Calculated properties

| Crystal | Space group | Case | Theory | Remark | Result |
|---|---|---|---|---|---|
| polar Pca2₁ HfO2 with cation-site fractions of 3.12% La and 3.12% V | - | cell and ions relaxed to zero stress, single Hf30LaVO64 SQS cell | r²SCAN+rVV10 | - | crystal volume per cation-sublattice site 33.52 Å^3; mean polar displacement of the anions from their fluorite sites 0.265 Å |
| NbB2 | P6/mmm | Pd migration by the vacancy mechanism, on Nb's site, paired with a vacancy of Nb | PBEsol on r²SCAN geometries | not checked against measurements; an upper bound; activation energies built on it missed their lab check | E_m in the (001) plane 5.21 eV; upper bound on the barrier to 3D long-range migration, E_m 8.18 eV; maximum saddle-point energy of the dopant-moving jumps, with the lowest dopant–vacancy pair as zero 0.74 eV |
| (101) face of alpha-cristobalite SiO2 carrying 4.9 hydroxyls per square nanometre as single silanols | - | N atom (in C6H17N3Zr; bonded to 2 C and Zr; one of 2 alike) of the adsorbed product of the step O-Zr(NMe2)3* + O → O-Zr(NMe2)2(NMeCH2)* + OH (earlier: Zr(NMe2)4 binds at O-H and loses NMe2 as HNMe2), adsorbate coverage of 0.61 per nm² | HSE06 ΔSCF on r²SCAN+rVV10 geometries | its lab check passed, but had no case like this; the product may have lower forms | N 1s core-level binding energy (CLBE, from the surface's pre-adsorption vacuum level, aligned to one measured peak) 402.74 eV |
| WSi2 | I4/mmm | F migration by the interstitial mechanism, in the slowest direction, along [001] | RPBE + harmonic transition-state theory on rescaled r²SCAN geometries and vibrations | not checked against measurements; most of the impurity would be trapped at vacancies, so a measured diffusivity would be lower | log10 diffusivity (m²/s, T = 100 °C) -12.4; log10 diffusivity (m²/s, T = 400 °C) -9.8; log10 diffusivity (m²/s, T = 800 °C) -8.7; effective activation energy of diffusivity, −k_B d(ln D)/d(1/T), at 400 °C 0.42 eV; log10 of the diffusion pre-exponential factor D_0 (m²/s) at 400 °C -6.7 |
| amorphous In-Zn oxide (In:Zn = 1:3) | - | O atom (bonded to 1 In and 3 Zn; 3.39 Å from the defect) at an O vacancy with one H 3.7 Å away (charge -1; as H on metal; the missing O was bonded to 4 Zn; the metals nearest to the vacant site are Zn at 1.3 Å, Zn at 1.7 Å, Zn at 1.7 Å, Zn at 2.8 Å and In at 3.3 Å) | HSE06 on r²SCAN geometries | such values missed their lab check; a learned potential made the glass; it may ionize in a larger cell; metals trap two of the electrons, and in HSE06 such forms are almost never as stable as charge +1; includes a lasting rearrangement of the glass | C_Q(¹⁷O) 1.51 MHz |
| MgO | Fm-3m | boron–fluorine defect pair (B_Mg–F_O), charge -1, spin 1/2, about Cs symmetry, nucleus: O with 5 Mg at 1.95 to 2.05 Å, 2.82 Å from the atom with the most spin | HSE06 | - | smallest-magnitude principal value of the ¹⁷O hyperfine tensor -43.4 MHz; principal component of A(¹⁷O) with the second-largest magnitude -43.6 MHz; principal component of A(¹⁷O) with the largest absolute value -60.1 MHz; core-polarisation term of the isotropic ¹⁷O HFCC 3.62 MHz |
| 4H-SiC | - | substitutional silver on the silicon site, 4H polytype, charge -1, spin 1, on the hexagonal site of Si, about C3v symmetry, nucleus: C with 4 Si at 1.87 to 1.89 Å, 2.91 Å from the atom with the most spin, mean of 6 alike | HSE06 | - | ¹³C Fermi contact term a 7.25 MHz; ¹³C anisotropic hyperfine parameter b (A∥ = a + 2b) 2.19 MHz; net spin within the atom's Voronoi cell 0.038 electrons; s-orbital spin population in the atom's PAW sphere 0.003 electrons; spin-up minus spin-down p occupation in the atom's PAW sphere 0.023 electrons |
| A-La2O3 | - | substitutional antimony on the lanthanum site, spin state with total moment 0 μB for defect charge +2 and 1 μB for defect charge +1, metastable form of the defect at charge +1 | r²SCAN + one-dimensional multiphonon theory with HSE06 coupling | one charge is never the lowest (negative U); one vibration describes it poorly; from an extrapolated curve; other routes probably dominate; depends on where the coupling is taken; such values missed their lab check badly, and real capture can be far faster | electron trapping cross-section at 300 K, direct multiphonon mechanism, trap charge +2 before capture 8.9e-15 cm² |
| isolated slab with 6 metal-atom layers built from bulk non-polar Pbcn ZrO2 in the (100) orientation | - | 1 O replaced with 1 NH per face per 29 Å² surface unit cell, indices based on a 5.0 × 5.6 × 5.2 Å unit cell | HSE06 on r²SCAN+rVV10 geometries | not checked against measurements; the Pbcn crystal isn't quite a minimum; it may have no barrier to the lower form; sensitive to the arrangement of H; only metastable; the k-mesh can miss a band edge | average bulk-based EA of the two surfaces 1.22 eV |
| unpassivated Si0.5Ge0.5(100), p(2×2) buckled-dimer reconstruction | - | etch step (*Ge)(*GeCl)(*Si)SiCl → (*Ge)(*Si)SiCl2 + *Ge (Cl moving from its neighbour; once the site has reacted with 1 Cl2), simulation cell of 1.22 nm² | r²SCAN+rVV10 | one random arrangement of the alloy | length of the newly formed Si–Cl bond in the product 2.14 Å |
| Mg3CdTe4 | P-43m | Pd on Cd's site, an ordered alloy | DD-RSH-CAM | spin-orbit coupling matters here, and is left out; less sure for a partly filled d or f shell | (0/+) level relative to the valence band maximum 0.48 eV; (0/+) level's depth below the conduction band minimum 2.87 eV; (−/0) level relative to the valence band maximum 1.39 eV; (−/0) level's depth below the conduction band minimum 1.97 eV; (2−/−) level relative to the valence band maximum 3.01 eV; (2−/−) level's depth below the conduction band minimum 0.35 eV |
| perovskite (SrZrO3)_8 containing 1 substitutional Cd at Sr positions | - | stress-free cell, symmetry Pm | r²SCAN+rVV10 | not checked against measurements | average bond length d_av of Sr 2.655 Å; shortest Sr bond length 2.466 Å; effective coordination number (ECN) of strontium 7.7; maximum Sr displacement from the ideal position 0.21 Å; average bond length d_av of Cd 2.319 Å; shortest Cd bond length 2.258 Å |
| HfO2 | Pca21 | tantalum–yttrium defect pair (Ta_Hf–Y_Hf), charge +1, spin 1/2, about C1 symmetry, nucleus: Hf with 7 O at 2.03 to 2.28 Å, 4.53 Å from the atom with the most spin | HSE06 | the electron may be partly the host's own; the isotropic part lacks core polarization | smallest-magnitude principal value of the ¹⁷⁷Hf hyperfine tensor 0.28 MHz; intermediate-magnitude principal value of the ¹⁷⁷Hf hyperfine tensor 0.44 MHz; ¹⁷⁷Hf A-tensor eigenvalue of largest magnitude 6.48 MHz |
| excess boron atom in a-Ti35Si22N43 | - | in one cell, at the highest saddle of the easiest endless path, with nearby atoms Si 1.89, Si 2.00, Ti 2.08, Si 2.12 Å away, without zero-point energy | PBEsol on rescaled r²SCAN geometries | not checked against measurements; for H in metallic glasses such barriers are mostly above the measured ones; a learned potential made the glass | Q_perm per atom, from α-rhombohedral B 2.25 eV; diffusion activation energy 2.22 eV |
| breaking of the silicon-oxygen (Si-O) bond of the SiGe model cluster SiH2(GeH3)-OH by OH⁻ in water | - | with 3 extra explicit water molecules and 1 M etchant, via an associative route | ωB97M-V/C-PCM//B3LYP-D4 | this method missed its lab check | maximum Gibbs energy rise from the reactants or any minimum to a later transition state at 25 °C 51.3 kJ/mol; log10 of the reaction rate per bond in 1/s from the Eyring equation at 25 °C with 1 M etchant 3.8 |
| Zr(C2H4)F3–H bond-breaking step Zr(C2H5)F3* → Zr(C2H4)F3* + H* on Al-terminated D023-ZrAl3(110) | - | - | r²SCAN+rVV10//rev-vdW-DF2 | the same calculation in rev-vdW-DF2 missed its lab check; the barrier may be too low, as DFT didn't follow the whole path | intrinsic activation energy of the surface step, from the adsorbed reactant 0.58 eV |
| HCOOH* → HCO* + OH* over Ru(0001) precovered with acetylacetonate at 2.5 nm⁻² | - | 1.59 nm² cell, acac: acetylacetonate | rev-vdW-DF2 | this method missed its lab check on clean surfaces' barriers; the clean surface's cell may differ in width | ΔΔE_TS (covered − clean, each vs. gas phase) 0.03 eV |
| amorphous form of HfF4 | - | ligand transfer F* + SOCl2 → Cl* + SOFCl, which hands Cl to a top Hf atom (originally bonded to 6 F), surface area of 1.39 nm² per cell | r²SCAN+rVV10 | one site of one small amorphous model | ZPVE correction to the activation barrier from the adsorbed state -0.01 eV; ΔZPE‡ (separated reactants → TS) 0.02 eV; zero-point vibrational energy correction to the adsorption energy before reaction 0.04 eV; reaction ZPE change, ΔZPE_rxn (separated products minus separated reactants) 0.01 eV |
| a Si dangling bond (backed by three O) near the interface of SiO2 on Si(001) (model 3) | - | 3.6 Å into the amorphous SiO2 from interface 2, total charge 0, reaction: Si-H + NH3 → Si-NH2 + H2 | HSE06 | one path at one site in one model; an end point may not be fully relaxed; not checked against measurements | energy at the top of the reaction barrier, taking the isolated uncharged passivated site plus NH3 in vacuum as zero 1.62 eV |
| wurtzite Al0.67Sc0.33N with Zn on 4.17% of the cation sites and O on 4.17% of the anion sites | - | stress-free, one quasi-random Al30Sc16Zn2N46O2 cell, uniform polarization reversal through the layered hexagonal structure | r²SCAN | not checked against measurements | polarisation switching barrier 96.6 meV per formula unit; end-point energy difference of the switching path (final minus initial) at fixed dopant arrangement 6.7 meV per formula unit |
| the reaction HCl* → Cl* + H* on Ru/Si-terminated CsCl-type RuSi(110) precovered with 6.2 P per nm² | - | 0.97 nm² cell | optB88-vdW//rev-vdW-DF2 | not checked against measurements; the surface itself rearranges | energy of reaction with all species adsorbed separately -0.58 eV |
| aqueous oxidation of the Si-B bond of SiH2(OH)-BH3⁻ (a cluster model of boron-doped silicon) by H2O2 with HCl | - | 3 additional explicit water molecules, 1 M preassociated etchant, single-step oxidation | B3LYP-D4/C-PCM | this method missed its lab check; another of the molecules may react from a side branch more easily; a lower path may exist | increase in Gibbs energy at 25 °C across the pair of points setting the barrier in ωB97M-V 95.8 kJ/mol |
| a-GaZnO (Ga:Zn = 1:2) | - | Ga atom (bonded to 4 O; 3.06 Å from the defect) at an O vacancy (charge +2; the missing O was bonded to 3 Zn; nearest metals Zn at 1.8 Å, Zn at 1.9 Å, Ga at 3.0 Å, Ga at 3.1 Å and Ga at 3.2 Å) | HSE06 on r²SCAN geometries | such values missed their lab check; a learned potential made the glass; includes a lasting rearrangement of the glass | ⁷¹Ga quadrupolar coupling constant C_Q 12.0 MHz |
| the second intermediate in the aqueous cleavage of the Si-O bond of SiF3-OSiH3 (a cluster model of SiO2) by NH2OH (by its O) | - | 3 further explicit waters, etchant at 1 mol/L, associative path; at this point: adduct | B3LYP-D4/C-PCM | - | r(Si–O_leaving) 1.660 Å |
| the gas-phase addition OsO4 + CH3OH → OsO3(CH3O)(OH) | - | - | PBE0-D3(BJ)//ωB97X-D3(BJ) | not checked against measurements | enthalpy of reaction at 298 K 57.7 kJ/mol |
| cubic BN | - | substitutional chromium on the boron site, charge 0, spin 3/2, about C2v symmetry, nucleus: B with 4 N at 1.53 to 1.58 Å, 2.66 Å from the atom with the most spin, mean of 4 alike | DD-PBE0 on HSE06 geometries | the sign means little, as η is near 1 | e²qQ/h for ¹¹B -0.22 MHz |
| alpha-Ga2O3 | R-3c | N on O's site, charge +5, N relaxed off the site, like an interstitial beside a vacancy, no free-carrier scattering, 1e20 defects/cm³, averaged over directions | HSE06 (partly with r²SCAN force constants) + T-matrix and Boltzmann transport | the same calculation in r2SCAN missed its lab check on dopants that give free carriers; the defect's scattering is probably a little low | κ_ph at 300 K for a 20 nm phonon-boundary scattering length 4.20 W/m-K; κ_ph at 300 K for a 100 nm phonon-boundary scattering length 5.60 W/m-K; κ_ph at 300 K for a 1000 nm phonon-boundary scattering length 7.73 W/m-K |
| bare GaAs(110) | - | O atom (bonded to C) of intact adsorbed CO, coverage 0.74 per nm² | r²SCAN ΔSCF on r²SCAN+rVV10 geometries | its lab check passed, but had no case like this; less sure, as electrons probably drifted into a level that the hole pulls down | O 1s core-level binding energy (CLBE, from the surface's pre-adsorption vacuum level, aligned to one measured peak) 539.28 eV |
| F2 adsorbed on chlorinated rutile TiO2(110), with 2.6 terminal Cl and 2.6 bridging Cl per nm² | - | coverage 0.87 per nm², reacted: split into 2 × F (on Ti), 1 F-F bond opened | HSE06-D3//r²SCAN+rVV10 | not checked against measurements; depends on the slab's thickness; other products may be lower | energy of reactive adsorption from the gas phase, negative for exothermic adsorption -5.03 eV |
| a-InZnO (In:Zn = 5:1) | - | Zn atom (bonded to 4 O at 1.92 to 2.09 Å), non-defective cell, melt-quench realization 3 | LAK on r²SCAN geometries | such values missed their lab check; a learned potential made the glass | zinc-67 quadrupolar coupling C_Q 23.6 MHz |
| elementary step SiH3N(CH3)2(ads) → SiH2N(CH3)2(ads) + H(ads) on N(CH3)2-precovered (3.8 nm⁻²) δ-Ni2Si(100) with Ni termination, indexed in the b < a < c setting | - | in-plane cell area 1.05 nm² | RPBE//rev-vdW-DF2 | the surface itself rearranges; the layer rearranges into a higher form than its reference, and a lower one may exist | transition-state energy relative to the gas-phase reactant 0.50 eV; ΔΔE_TS (covered − clean, each vs. gas phase) 1.57 eV |
| Al7BN8 | Cm | Cr on B's site, an ordered alloy | HSE06 | this method missed its lab check on levels | PL FWHM (300 K, hole capture, initial charge -1) 0.63 eV |